crystal; symmetry; case; theory; remark; energy of formation [eV]
ordered Cd0.2Zn0.8S; Cm; neutral Cd(Zn) (site 1 of 4), 30-site supercell, all Δμ = 0 relative to the elemental phases; DFT-LDA; doubtful: it includes the strain energy of another functional's geometry; 0.24
ordered In0.5Al2.5N2As; R3; neutral V(As) (next to 4 Al), 48-site supercell, all Δμ = 0 relative to the elemental phases; GGA-PBEsol; -; 2.50
CsZn4As3; P4/mmm; neutral V(As) (4-fold site), 32-site supercell, all Δμ = 0 relative to the elemental phases; r²SCAN+SOC; -; 2.30
Cs2HfBrI5; I4mm; neutral Hf interstitial, 36-atom cell, from the pure elements; HSE; doubtful: it includes the strain energy of another functional's geometry; 3.74
NbSn5; Pmma; neutral V(Sn) (8-fold site), 24-site supercell, μ_Sn at the Sn-rich limit; MACE-MPA-0 (machine-learned potential); doubtful: it relaxed to a cell whose proportions differ from the given one's by over 8%; 0.90
Ge3Si3C2; Pmm2; neutral Si vacancy (site 2 of 3), 32-atom cell, from the pure elements; GGA-PBEsol; -; -0.05
ordered Ta0.5Nb0.5As1.25P0.75; Cm; neutral V(As) (next to 2 Nb, 3 P and 1 Ta), 36-site supercell, all Δμ = 0 relative to the elemental phases; GGA-PBEsol; doubtful: it includes the strain energy of another functional's geometry; 3.08
KLuO2; R-3m; neutral V(O), 28-site supercell, all Δμ = 0 relative to the elemental phases; SevenNet-l3i5+D3(BJ) (machine-learned potential); -; 7.65